Computed values

Crystal	Symmetry	Case	Functional	Result	experimental value
chalcopyrite-type CuPN2	-	-1.2% isotropic strain within the (001) plane	DFT-r2SCAN	optical absorption threshold at 10 per micron 3.519 eV; power reflection coefficient at 589 nm 19.19 %; refractive index at a wavelength of 589 nm 2.559; extinction coefficient k at 589 nm 0.000; refractive index at a wavelength of 193 nm 2.227; extinction coefficient k at 193 nm 0.992	-
ordered Ti0.5Zr0.5O2	No. 12	+3% strain along the [001] axis, no transverse cell relaxation	DFT-r2SCAN	optical absorption threshold at 10 per micron 3.804 eV; power reflection coefficient at 589 nm 15.43 %; refractive index at a wavelength of 589 nm 2.294; extinction coefficient k at 589 nm 0.000; refractive index at a wavelength of 193 nm 2.182; extinction coefficient k at 193 nm 1.201	Ti0.5Zr0.5O2 (Pbcn): refractive index = 2.2 (film, at 500 nm)
Co2CrGaO6	No. 146	-	HSE03	optical absorption threshold at 10 per micron 2.672 eV; power reflection coefficient at 589 nm 32.29 %; refractive index at a wavelength of 589 nm 3.632; extinction coefficient k at 589 nm 0.000; refractive index at a wavelength of 193 nm 2.379; extinction coefficient k at 193 nm 1.298	-
KNaLiAu3P2	No. 160	-	DFT-r2SCAN	optical absorption threshold at 10 per micron 1.159 eV; refractive index at a wavelength of 589 nm 2.379; refractive index at a wavelength of 193 nm 1.307; extinction coefficient k at 193 nm 1.388	-
PtSi2O4	No. 14	-	GW (G0W0 from HSE06)	optical absorption threshold at 10 per micron 4.566 eV; power reflection coefficient at 589 nm 14.22 %; refractive index at a wavelength of 589 nm 2.211; extinction coefficient k at 589 nm 0.000; refractive index at a wavelength of 193 nm 2.474; extinction coefficient k at 193 nm 0.569	-
SrAsH	No. 160	-0.75% isotropic strain within the (0001) plane	DFT-r2SCAN	optical absorption threshold at 10 per micron 2.182 eV; power reflection coefficient at 589 nm 28.49 %; refractive index at a wavelength of 589 nm 3.248; extinction coefficient k at 589 nm 0.351; refractive index at a wavelength of 193 nm 1.975; extinction coefficient k at 193 nm 1.915	-
germanium(IV) fluoride	No. 217	under 1 GPa	r²SCAN+D3(BJ)	optical absorption threshold at 10 per micron 6.611 eV; power reflection coefficient at 589 nm 3.160 %; refractive index at a wavelength of 589 nm 1.432; extinction coefficient k at 589 nm 0.000; refractive index at a wavelength of 193 nm 1.718; extinction coefficient k at 193 nm 0.064	-
Rb2NaCoH6	No. 164	-	DFT-HSE06	optical absorption threshold at 10 per micron 5.061 eV; power reflection coefficient at 589 nm 6.525 %; refractive index at a wavelength of 589 nm 1.686; extinction coefficient k at 589 nm 0.000; refractive index at a wavelength of 193 nm 1.561; extinction coefficient k at 193 nm 0.693	-
orthorhombic cesium lead tribromide	-	uniaxial strain ε = -2.4% along [010]	rSCAN	optical absorption threshold at 10 per micron 4.174 eV; power reflection coefficient at 589 nm 12.66 %; refractive index at a wavelength of 589 nm 2.105; extinction coefficient k at 589 nm 0.000; refractive index at a wavelength of 193 nm 1.246; extinction coefficient k at 193 nm 1.460	-
Bi2SeO6	No. 64	lattice parameters set to Bi2TeO6 values	DFT-r2SCAN	optical absorption threshold at 10 per micron 1.989 eV; power reflection coefficient at 589 nm 24.27 %; refractive index at a wavelength of 589 nm 2.827; extinction coefficient k at 589 nm 0.535; refractive index at a wavelength of 193 nm 2.586; extinction coefficient k at 193 nm 1.440	-
Al4CO4	Cmc21	+1% uniaxial strain along [100], other dimensions held	DFT-PBEsol	optical absorption threshold at 10 per micron 4.984 eV; power reflection coefficient at 589 nm 10.01 %; refractive index at a wavelength of 589 nm 1.926; extinction coefficient k at 589 nm 0.000; refractive index at a wavelength of 193 nm 2.335; extinction coefficient k at 193 nm 0.806	unstrained Al4CO4 (orthorhombic): refractive index = 1.985 (at 589 nm, least principal value)
Na2PbSiSe4	No. 121	-	LAK	optical absorption threshold at 10 per micron 1.971 eV; power reflection coefficient at 589 nm 35.73 %; refractive index at a wavelength of 589 nm 3.320; extinction coefficient k at 589 nm 1.414; refractive index at a wavelength of 193 nm 1.613; extinction coefficient k at 193 nm 1.079	-
K2TiBr4I2	No. 12	-	DFT-r2SCAN	optical absorption threshold at 10 per micron 1.699 eV; power reflection coefficient at 589 nm 16.22 %; refractive index at a wavelength of 589 nm 1.949; extinction coefficient k at 589 nm 0.780; refractive index at a wavelength of 193 nm 1.756; extinction coefficient k at 193 nm 0.227	-
LaAlSe2	Cm	at 6 GPa	DFT-PBEsol	optical absorption threshold at 10 per micron 0.985 eV; power reflection coefficient at 589 nm 50.02 %; refractive index at a wavelength of 589 nm 3.378; extinction coefficient k at 589 nm 2.805; refractive index at a wavelength of 193 nm 1.854; extinction coefficient k at 193 nm 2.435	-
Ca3Ga3Sn2VO14	No. 150	lattice parameters set to Ca3Al3Sn2VO14 values	DFT-r2SCAN	optical absorption threshold at 10 per micron 2.749 eV; power reflection coefficient at 589 nm 16.77 %; refractive index at a wavelength of 589 nm 2.385; refractive index at a wavelength of 193 nm 1.884; extinction coefficient k at 193 nm 0.730	-
NaZrPO5	C2/c	+1.2% biaxial strain in the (001) plane	DD-r²SCANH	optical absorption threshold at 10 per micron 7.911 eV; power reflection coefficient at 589 nm 6.044 %; refractive index at a wavelength of 589 nm 1.652; extinction coefficient k at 589 nm 0.000; refractive index at a wavelength of 193 nm 1.853; extinction coefficient k at 193 nm 0.000	-
CaWO4	I41/a	+2.25% shear strain between [110] and [001]	DFT-HSE06	optical absorption threshold at 10 per micron 6.001 eV; power reflection coefficient at 589 nm 11.27 %; refractive index at a wavelength of 589 nm 2.010; extinction coefficient k at 589 nm 0.000; refractive index at a wavelength of 193 nm 2.960; extinction coefficient k at 193 nm 1.008	unstrained CaWO4 (scheelite, I41/a): refractive index = 1.918 (at 589 nm)
Na2Se5	No. 12	-	DFT-HSE06	optical absorption threshold at 10 per micron 2.012 eV; power reflection coefficient at 589 nm 34.98 %; refractive index at a wavelength of 589 nm 3.798; extinction coefficient k at 589 nm 0.586; refractive index at a wavelength of 193 nm 1.466; extinction coefficient k at 193 nm 1.488	-
Al2SeSCl2	No. 6	uniaxial strain ε = +1.2% along [010]	r²SCAN+D3(BJ)	optical absorption threshold at 10 per micron 4.947 eV; power reflection coefficient at 589 nm 12.15 %; refractive index at a wavelength of 589 nm 2.070; extinction coefficient k at 589 nm 0.000; refractive index at a wavelength of 193 nm 2.666; extinction coefficient k at 193 nm 1.629	-
MgZnHfO4	No. 8	-	DFT-HSE06	optical absorption threshold at 10 per micron 6.292 eV; power reflection coefficient at 589 nm 8.394 %; refractive index at a wavelength of 589 nm 1.816; extinction coefficient k at 589 nm 0.000; refractive index at a wavelength of 193 nm 2.260; extinction coefficient k at 193 nm 0.175	-
KBiHf2O6	No. 146	-	MVS	optical absorption threshold at 10 per micron 4.736 eV; power reflection coefficient at 589 nm 13.03 %; refractive index at a wavelength of 589 nm 2.130; extinction coefficient k at 589 nm 0.000; refractive index at a wavelength of 193 nm 2.644; extinction coefficient k at 193 nm 1.098	-
LaCuSe2	No. 194	-	TASK	optical absorption threshold at 10 per micron 3.189 eV; power reflection coefficient at 589 nm 14.73 %; refractive index at a wavelength of 589 nm 2.245; extinction coefficient k at 589 nm 0.000; refractive index at a wavelength of 193 nm 2.096; extinction coefficient k at 193 nm 1.344	-
LaSeH	P-6m2	-	DFT-r2SCAN	optical absorption threshold at 10 per micron 3.289 eV; power reflection coefficient at 589 nm 24.05 %; refractive index at a wavelength of 589 nm 2.924; extinction coefficient k at 589 nm 0.000; refractive index at a wavelength of 193 nm 2.323; extinction coefficient k at 193 nm 2.457	-
ordered ZnSe0.5S0.5	No. 26	-	DFT-HSE06	optical absorption threshold at 10 per micron 4.358 eV; power reflection coefficient at 589 nm 17.04 %; refractive index at a wavelength of 589 nm 2.406; extinction coefficient k at 589 nm 0.000; refractive index at a wavelength of 193 nm 2.735; extinction coefficient k at 193 nm 1.669	-